First-principles data

Calculations on PtSnO4 in P2/m, monoclinic with MS-B86bl (remark: doubtful: the gap is so narrow that the bands may be inverted) yield a m_e* of 1.70 m₀.

With GGA-PBEsol, we obtain for Cs2YbBrCl3 in Cmmm a m_e* of 0.38 m₀.

Calculations on CrSiO3 in Pmma (on the lattice of ZnSiO3) with r²SCAN+rVV10 yield a m_e* of 0.55 m₀.

With GGA-PBEsol, we obtain for Al2MgO4 spinel in Fd-3m, cubic a m_e* of 0.37 m₀.

With TPSS, we obtain for Cs3ClBr2 in P-3m1, trigonal a m_e* of 0.41 m₀.

Calculations on CuCAsS in R3m, rhombohedral with mBEEF yield a m_e* of 0.78 m₀.

Calculations on C46H26Br6N8O12 in P-1 (at 3 GPa) with rVV10 (remark: doubtful) yield a m_e* of 4.11 m₀.

With TM, we obtain for VAgF6 in R-3, rhombohedral (remark: doubtful) a m_e* of 2.88 m₀.

Calculations on Al3SbO7 in R3m, rhombohedral (on the lattice of Al3PO7) with TASK yield a m_e* of 0.72 m₀.

Calculations on SrBi2O4 in C2/m (at 2 GPa) with DFT-LDA yield a m_e* of 0.43 m₀.

Calculations on SnZnRb2Te4 in I-42m, tetragonal (-1.5% uniaxial strain along [001]) with PBEsol+U yield a m_e* of 0.33 m₀.

With r2SCAN meta-GGA, we obtain for ZB InP (+2.25% shear strain between [001] and [110]) a m_e* of 0.07 m₀. When unstrained InP (F-43m) is measured, the electron mass is 0.08 m_e (300 K).

With r2SCAN meta-GGA, we obtain for AuTlSe in Cmcm, orthorhombic (on the lattice of KAuSe) a m_e* of 0.25 m₀.

Calculations on N3I in Cmc21, orthorhombic (at 4 GPa) with r²SCAN+D3(BJ) yield a m_e* of 2.47 m₀.

With GGA-PBEsol, we obtain for GaAlTeSSe in Pc, monoclinic a m_e* of 0.62 m₀.

Calculations on Ba2CN2Cl2 in C2/m, monoclinic (on the lattice of Eu2CN2Cl2) with optB86b-vdW+U+SOC (remark: doubtful) yield a m_e* of 1.80 m₀.

With HSE06 hybrid DFT, we obtain for CuLaOSe in P4/nmm, tetragonal a m_e* of 0.37 m₀.

With DFT-LDA, we obtain for GeH4 in I-43m a m_e* of 0.91 m₀.

Calculations on CH3Cl in P21/c (at 2 GPa) with r²SCAN+D3(BJ) yield a m_e* of 1.28 m₀.

With rev-vdW-DF2, we obtain for SO2 in Aea2 a m_e* of 2.51 m₀.

With GGA-PBEsol, we obtain for BaHfN2O8 in P-3m1 a m_e* of 0.71 m₀.

With r²SCAN+D3(BJ), we obtain for HgRbCO3F in P-6m2, hexagonal (on the lattice of RbCdCO3F) a m_e* of 0.30 m₀.

Calculations on NbMn2CuO6 in R3, rhombohedral with r2SCAN meta-GGA yield a m_e* of 1.89 m₀.

With SCAN+rVV10, we obtain for C8H9NOS in P-1, triclinic (at 3 GPa) (remark: doubtful) a m_e* of 2.80 m₀.